Calculated properties

bare hexagonal La2O3(0001), band of the symmetric C-H stretch of CH3 bonded to Si (3 modes per cell) at the reacting site after the step SiMe3(NMe2) → SiMe3* + NMe2*, 1.2 nm² cell by r²SCAN+rVV10 (remark: such values missed their lab check in r2SCAN+rVV10; the product may have lower forms) -> harmonic wavenumber (intensity-weighted mean) 2981 cm-1, anharmonic wavenumber (Morse estimate) 2852 cm-1, harmonic wavenumber with D in place of H 2144 cm-1